1. wurtzite beryllium oxide (space group P6_3mc), nickel at the beryllium position: r2SCAN with HSE06 band edges (remark: less sure for a partly filled d or f shell; the carriers may be the host's own; a charge may not be stable; the host's gap may be too narrow; this method missed its lab check) transition level above valence band (+2/+1) 0.34 eV, transition level below conduction band (+2/+1) 9.22 eV
2. O_i in a-In-Ga-O (In:Ga = 1:2), at a site where it rests at charge 0 as a peroxide ion, with O bonded to Ga at 2.01 Å, Ga at 2.10 Å, In at 2.45 Å, and O bonded to Ga at 1.94 Å, In at 2.33 Å: HSE06 (remark: a learned potential made the glass; not checked against measurements, and a related check on crystals missed; one site in one model) transition level above valence band (0/-2) 1.80 eV
3. α-aluminum oxide, complex formed by carbon at the oxygen position and hydrogen at an interstitial site, in its lowest form at each charge: r2SCAN (remark: not checked against measurements) transition level above valence band (0/-1) 2.94 eV, pressure coefficient of the transition level's height above the valence band (0/-1) 10 meV/GPa, pressure coefficient of the transition level's depth below the conduction band (0/-1) 40 meV/GPa
4. m-hafnia, bismuth at the hafnium position, in its lowest form at each charge: r2SCAN (remark: not checked against measurements) transition level above valence band (+1/-1) 1.35 eV, pressure coefficient of the transition level's height above the valence band (+1/-1) 30 meV/GPa, pressure coefficient of the transition level's depth below the conduction band (+1/-1) -25 meV/GPa
5. tetragonal BTO (space group P4mm), fluorine at an interstitial site: r2SCAN with HSE06 band edges (remark: the perfect host is probably unstable at 0 K; a lower state may be missing; the host's gap is unsure; the carriers probably lie mostly on the host's atoms; the guest may have taken a host atom's site) transition level above valence band (+2/+1) 0.73 eV, transition level below conduction band (+2/+1) 2.57 eV
6. MgAl2O4 spinel (space group Fd-3m), N on O's site: HSE06 (remark: the host's gap may be too narrow; not checked against measurements) transition level above valence band (0/-1) 2.72 eV, transition level below conduction band (0/-1) 4.46 eV
7. interstitial hydrogen within the layer of free-standing single-layer 2H-WS2: rev-vdW-DF2 (remark: the same atoms are lower as another defect; such values missed their lab check) transition level above valence band (+1/0) 1.25 eV, transition level below conduction band (+1/0) 0.61 eV, transition level relative to the vacuum level (+1/0) -4.68 eV
8. bixbyite indium(III) oxide (space group Ia-3), silver at an interstitial site: HSE06 + a hydrogenic model with r2SCAN's band mass (remark: a lower state may be missing; less sure for a partly filled d or f shell; the host's gap may be too narrow; this method missed its lab check) transition level above valence band (+1/0) 2.58 eV, transition level below conduction band (+1/0) 0.03 eV
9. zinc-blende cadmium sulphide, arsenic at the cadmium position: HSE06 + a hydrogenic model with r2SCAN's band mass transition level above valence band (+1/0) 2.08 eV, transition level below conduction band (+1/0) 0.03 eV
10. GeSi3 (space group P-4m2), La on Si's site, an ordered alloy, on the 2g site with 2 Si + 2 Ge neighbours at a mean 2.38 Å: DD-RSH-CAM (remark: less sure for a partly filled d or f shell; a charge may not be stable; this method missed its lab check) transition level above valence band (+1/0) 0.33 eV, transition level below conduction band (+1/0) 0.57 eV, transition level above valence band (0/-1) 0.48 eV, transition level below conduction band (0/-1) 0.41 eV
11. O_i in a-In-Zn-O (In:Zn = 1:3), at a site where it rests at charge 0 as a peroxide ion, with O bonded to Zn at 2.08 Å, In at 2.27 Å, and O bonded to Zn at 2.02 Å, Zn at 2.02 Å, Zn at 2.05 Å: r2SCAN (remark: a learned potential made the glass; not checked against measurements, and a related check on crystals missed; one site in one model; includes a lasting rearrangement of the glass) transition level above valence band (0/-2) 0.39 eV
12. alpha-quartz silica (space group P3_221), interstitial silicon, in its lowest form at each charge: r2SCAN (remark: a doubtful state; not checked against measurements) transition level above valence band (+4/+2) 1.32 eV
13. 4H-silicon carbide (space group P6_3mc), complex formed by chlorine at the carbon position and hydrogen at an interstitial site, in its lowest form at each charge: r2SCAN (remark: not checked against measurements) transition level above valence band (+2/+1) 1.76 eV, pressure coefficient of the transition level's height above the valence band (+2/+1) 7 meV/GPa, pressure coefficient of the transition level's depth below the conduction band (+2/+1) -5 meV/GPa
14. β-silicon nitride, hydrogen at an interstitial site: HSE06 (remark: a lower state may be missing; the host's gap may be too narrow) transition level above valence band (+1/-1) 3.32 eV, transition level below conduction band (+1/-1) 2.45 eV
15. 2H-aluminum nitride, nickel at the aluminum position: r2SCAN with HSE06 band edges (remark: less sure for a partly filled d or f shell; a charge may not be stable; the host's gap may be too narrow; this method missed its lab check) transition level above valence band (+2/+1) 0.08 eV, transition level below conduction band (+2/+1) 5.52 eV
16. hafnium substituting for molybdenum next to one hydrogen adatom in free-standing monolayer 2H-MoS2: dielectric-dependent range-separated hybrid r2SCAN (remark: the same atoms are lower as another defect; such values missed their lab check) transition level above valence band (+1/0) 0.26 eV, transition level below conduction band (+1/0) 2.49 eV, transition level relative to the vacuum level (+1/0) -6.40 eV, transition level above valence band (0/-1) 1.18 eV, transition level below conduction band (0/-1) 1.57 eV, transition level relative to the vacuum level (0/-1) -5.48 eV